First-principles data

* Ca6YMn(BO3)6 (#2): Boltzmann equation in r2SCAN+U coherence fraction κC/κL at 300 K (r2SCAN+U, BTE) 55.54 %, average frequency-normalised phonon broadening at 300 K from r2SCAN+U Boltzmann transport calculations 5.84 %
* ZrGe2O6 (#136): r2SCAN meta-GGA phonon thermal conductivity κph in the direction where it is highest, from the Boltzmann equation with r2SCAN at 300 K 10.80 W/(m·K)
* LuSnSbO6 (#14): HSE06 hybrid DFT enthalpy of formation -2.14 eV per atom
* Tl2SnAs2Se6 (#147): r2SCAN+rVV10 enthalpy of formation -0.34 eV per atom
* orthorhombic lutetium tungstate: r2SCANh ε∞ 2.66
* barium diuranate (#141): r2SCAN meta-GGA elastic shear modulus 41 GPa, Young's modulus 106 GPa
* NiTi2O5 (Cmcm): r2SCAN meta-GGA enthalpy of formation -2.76 eV per atom
* intermetallic CaMgAl (#74): r2SCAN meta-GGA crystal density 2.08 g/cm³, energy above the convex hull of competing phases 35 meV/atom, atomization energy per atom 2.67 eV per atom, density of states at the Fermi energy 0.55 per eV per atom
* strontium copper manganese oxide (Sr3CuMnO6) (#15): r2SCAN+U elastic shear modulus 64 GPa, Young's modulus 162 GPa
* tantalum selenide (Ta2Se) (#129): vdW-DF3-opt2 crystal density 13.00 g/cm³, energy above the convex hull of competing phases -10 meV/atom, density of states at the Fermi energy 0.64 per eV per atom
* Ti6ON (#163): Meep, on r2SCAN extinction ratio of the wire grid at 248 nm 26.0 dB, transmittance of the wire-grid polariser at a wavelength of 248 nm 48 %
* MnFe8 (R-3), (02-21) surface: r2SCAN meta-GGA surface energy γ 2.41 J/m²